ordered Si2.5Ge0.5C2 (space group Cm, No. 8), +4.5% shear strain between [100] and [010] by PET-OMat-S (machine-learned potential) -> ΔE vs. the undeformed cell 7.451 meV atom⁻¹, stress in shear 4.136 GPa
Mg5Zn2O7 (space group C2/m), -1.5% biaxial strain in the (100) plane by rigid-ion Morse (force field) -> ΔE vs. the undeformed cell 4.850 meV atom⁻¹, average of the two in-plane principal stresses (tension taken as positive) -5.642 GPa
Ga2AlN3 (space group P3m1, No. 156), -2% uniaxial strain along [11-20] by PET-OMat-S (machine-learned potential) -> ΔE vs. the undeformed cell 4.273 meV atom⁻¹, axial stress under uniaxial loading (tensile positive) -6.138 GPa
ordered Si0.375Ge0.625 (space group Pmm2, No. 25), +1.5% biaxial strain in the (100) plane, other dimensions held by GFN1-xTB (tight binding) -> ΔE vs. the undeformed cell 5.496 meV atom⁻¹, average of the two in-plane principal stresses (tension taken as positive) 2.403 GPa
KCaCO3F (space group P-6m2, No. 187), -2% biaxial strain in the (0001) plane by DFT-r2SCAN -> ΔE vs. the undeformed cell 5.980 meV atom⁻¹, average of the two in-plane principal stresses (tension taken as positive) -3.080 GPa
Ga3Al3NAs5 (space group Pmm2, No. 25), +0.8% biaxial strain in the (001) plane by MACE-MPA-0 (machine-learned potential) -> ΔE vs. the undeformed cell 0.719 meV atom⁻¹, average of the two in-plane principal stresses (tension taken as positive) 0.670 GPa
w-boron nitride (space group P63mc, No. 186), -1.5% biaxial strain in the (0001) plane by DFT-PBE -> ΔE vs. the undeformed cell 9.876 meV atom⁻¹, average of the two in-plane principal stresses (tension taken as positive) -16.85 GPa
WS2, sheet, +2.4% biaxial strain in its plane by Stillinger-Weber (force field) -> ΔE vs. the undeformed cell 14.69 meV atom⁻¹, mean in-plane stress (σ_xx + σ_yy)/2 (negative in compression) 3.324 N/m
ordered Ge1.5Si1.5N4 (space group C2, No. 5), -1.2% biaxial strain in the (010) plane by DFT-PBE -> ΔE vs. the undeformed cell 2.974 meV atom⁻¹, average of the two in-plane principal stresses (tension taken as positive) -3.652 GPa
HfSnO4 (space group Cmmm), +2.4% uniaxial strain along [100] by PET-OMAD-S (machine-learned potential) -> ΔE vs. the undeformed cell 6.984 meV atom⁻¹, axial stress under uniaxial loading (tensile positive) 7.425 GPa
Cd3Mg3S5Te (space group P3m1, No. 156), +6.75% shear strain between [0001] and [1-100] by MACE-MPA-0+D3(BJ) (machine-learned potential) -> ΔE vs. the undeformed cell 2.074 meV atom⁻¹, stress in shear 0.377 GPa
Hf2CN (space group R-3m, No. 166), -0.5% uniaxial strain along [100] by CHGNet 0.3.0 (machine-learned potential) -> ΔE vs. the undeformed cell 0.238 meV atom⁻¹, axial stress under uniaxial loading (tensile positive) -1.164 GPa
Zr7P4O8 (space group P-1, No. 2), +1.5% uniaxial strain along [010], other dimensions held by DFT-PBEsol -> ΔE vs. the undeformed cell 1.459 meV atom⁻¹, axial stress under uniaxial loading (tensile positive) 2.250 GPa
silicon dioxide (space group Cmcm, No. 63), +1% biaxial strain in the (100) plane by DFT-r2SCAN -> ΔE vs. the undeformed cell 1.058 meV atom⁻¹, average of the two in-plane principal stresses (tension taken as positive) 0.742 GPa
O3-NaRhO2, +0.75% biaxial strain in the (0001) plane by PET-OMat-S (machine-learned potential) -> ΔE vs. the undeformed cell 1.086 meV atom⁻¹, average of the two in-plane principal stresses (tension taken as positive) 2.063 GPa
Cr5Te8 (space group C2/m), +2% biaxial strain in the (001) plane, other dimensions held by MACE-MPA-0 (machine-learned potential) (remark: doubtful: it relaxed to a cell whose proportions differ from the given one's by over 8%) -> ΔE vs. the undeformed cell 5.882 meV atom⁻¹, average of the two in-plane principal stresses (tension taken as positive) 1.721 GPa
Y2Mn2O7 (space group Fd-3m), -1% biaxial strain in the (110) plane by SevenNet-0 (machine-learned potential) -> ΔE vs. the undeformed cell 2.426 meV atom⁻¹, average of the two in-plane principal stresses (tension taken as positive) -3.404 GPa
wurtzite lithium chloride, -0.8% biaxial strain in the (0001) plane by MACE-MPA-0 (machine-learned potential) -> ΔE vs. the undeformed cell 0.361 meV atom⁻¹, average of the two in-plane principal stresses (tension taken as positive) -0.339 GPa
CoIr2NiSi4 (space group Pm, No. 6), -1.5% biaxial strain in the (001) plane, other dimensions held by SevenNet-0 (machine-learned potential) -> ΔE vs. the undeformed cell 8.306 meV atom⁻¹, average of the two in-plane principal stresses (tension taken as positive) -6.916 GPa
TiHfCN (space group P4/mmm, No. 123), +1.5% biaxial strain in the (001) plane, other dimensions held by PET-OMAD-S (machine-learned potential) -> ΔE vs. the undeformed cell 9.663 meV atom⁻¹, average of the two in-plane principal stresses (tension taken as positive) 9.112 GPa
TiGeO4 (space group P-421m, No. 113), -2.25% biaxial strain in the (001) plane by rigid-ion Morse (force field) -> ΔE vs. the undeformed cell 15.71 meV atom⁻¹, average of the two in-plane principal stresses (tension taken as positive) -11.66 GPa
ordered W0.8Mo0.2N (space group P-6m2, No. 187), -0.5% uniaxial strain along [0001] by MACE-MPA-0 (machine-learned potential) -> ΔE vs. the undeformed cell 0.652 meV atom⁻¹, axial stress under uniaxial loading (tensile positive) -4.214 GPa
RbYS2 (space group R-3m, No. 166), +2% biaxial strain in the (11-20) plane by DFT-PBEsol -> ΔE vs. the undeformed cell 5.844 meV atom⁻¹, average of the two in-plane principal stresses (tension taken as positive) 1.845 GPa
MoB-type tungsten monoboride, -2% uniaxial strain along [110] by DFT-PBEsol -> ΔE vs. the undeformed cell 8.019 meV atom⁻¹, axial stress under uniaxial loading (tensile positive) -12.43 GPa
ordered AgAlSe0.5S1.5 (space group C2, No. 5), +1.5% biaxial strain in the (001) plane by DFT (LDA) (remark: doubtful: it includes the strain energy of another functional's geometry) -> ΔE vs. the undeformed cell 3.711 meV atom⁻¹
ZrSiC2 (space group R3m, No. 160), +2.25% uniaxial strain along [0001] by WC -> ΔE vs. the undeformed cell 6.116 meV atom⁻¹, axial stress under uniaxial loading (tensile positive) 6.838 GPa
Mg2TlInH6 (space group P4/mmm, No. 123), +3.6% biaxial strain in the (100) plane, other dimensions held by PET-OMat-S (machine-learned potential) -> ΔE vs. the undeformed cell 8.666 meV atom⁻¹, average of the two in-plane principal stresses (tension taken as positive) 2.743 GPa
NbVO4 (space group Pmn21, No. 31), +0.75% uniaxial strain along [010] by PET-OMat-S (machine-learned potential) -> ΔE vs. the undeformed cell 0.244 meV atom⁻¹, axial stress under uniaxial loading (tensile positive) 0.914 GPa
ordered W0.5Mo0.5S2 (space group P-6m2, No. 187), +3% biaxial strain in the (0001) plane, other dimensions held by PET-OMat-S+D3(BJ) (machine-learned potential) -> ΔE vs. the undeformed cell 25.94 meV atom⁻¹, average of the two in-plane principal stresses (tension taken as positive) 7.534 GPa
CoAl3 (space group P4/mmm, No. 123), -1.2% uniaxial strain along [100] by EAM (force field) -> ΔE vs. the undeformed cell 0.750 meV atom⁻¹, axial stress under uniaxial loading (tensile positive) -1.319 GPa
Ge4S2SeTe (space group Pm), -2% biaxial strain in the (001) plane by DFT (LDA) (remark: doubtful: this method may have relaxed the cell to another structure than the given one) -> ΔE vs. the undeformed cell 4.124 meV atom⁻¹, average of the two in-plane principal stresses (tension taken as positive) -2.266 GPa
Sc2AlN3 (space group I4/mmm, No. 139), +3% uniaxial strain along [110], other dimensions held by SevenNet-0+D3(BJ) (machine-learned potential) -> ΔE vs. the undeformed cell 11.80 meV atom⁻¹, axial stress under uniaxial loading (tensile positive) 11.22 GPa